Calculated properties

PET-MAD-S 1.6 (machine-learned potential) gives Ti3ZnN2 [P63/mmc] a cell volume per atom of 11.7 Å3/atom.

PET-OMat-S (machine-learned potential) gives MnCaSb2 [P4/nmm] a formation enthalpy of -0.39 eV atom⁻¹.